Simulation summary

## ScSbSe2Te (R3m), neutral Se-on-Te antisite (next to 3 Sb), 30-atom cell
PBE+D3(BJ) results
mean radial shift ⟨Δr⟩ of the defect's first neighbours (negative if inward): -0.041 Å
max. displacement of host atoms: 0.042 Å

## ordered Sn0.1Ge0.7Si0.2 (Cm, No. 8), P_Ge defect (site 4 of 7), 1 in every 21 substituted
GFN1-xTB (tight binding) results
average DOS within approximately ±0.4 eV of the Fermi level: 0.147 states/eV per atom

## Hf4C3N (Pm-3m, No. 221)
PBE results
formation energy from the elements: -1.22 eV atom⁻¹

## In2NAs (R3m, No. 160), As_i^{0} defect, 28-atom supercell
vdW-DF-cx results
average DOS within approximately ±0.4 eV of the Fermi level: 0.233 states/eV per atom

## Sb4SeS3Te2 (Pm)
LDA results
formation energy from the elements: -0.29 eV atom⁻¹

## PdCoO2 delafossite, (10-10) facet, 6.6 Å thin film
r²SCAN results
specific surface energy: 2.38 J m-2

## diplatinum silicide (I4/mmm, No. 139), (100) facet, 9.8 Å thin film
PBE results
specific surface energy: 1.59 J m-2

## Sr2TiVO6 (P4/mmm, No. 123)
WC results
average DOS within approximately ±0.4 eV of the Fermi level: 0.230 states/eV per atom
spin polarization ratio near the Fermi energy: 57.07 %